Computed values

monoclinic Ba2Li2Se5U (C2/m, No. 12)
functional: r²SCAN+rVV10
sizes of spin moments (with spin-orbit coupling, U): 1.88 μB